{"formula": "AuTe2S", "sg": "Cm", "xc": "r2SCAN", "electron mean free path (EMFP) at room temperature [nm]": 4.219}
{"formula": "MnFe2Ni", "sg": "P4/mmm", "case": "at 2.5 GPa", "xc": "r2SCAN", "density of states within about 0.2 eV of the Fermi energy [states/eV per atom]": 0.614, "mean Fermi speed [10⁵ m/s]": 4.108, "spin polarisation near the Fermi level [%]": -49.08, "maximum local spin moment [μ_B]": 3.604}
{"formula": "CuAl2-type Fe2B", "case": "at 8 GPa", "xc": "r2SCAN", "lowest optical-branch frequency at the BZ center (negative for an imaginary mode) [1/cm]": -119.3}
{"formula": "BaAg2Sn3", "sg": "P6/mmm", "xc": "r2SCAN", "remark": "without LO-TO splitting", "highest Γ-point phonon frequency [1/cm]": 153}